[r2SCAN] InGa2AlO6 (C2/c), (100) surface, 9.3 Å film: ionization energy = 7.47 eV
[HSE06] BaBiHgRb(110) surface (F-43m), 8.9 Å thick layer: calculated band gap = 0.64 eV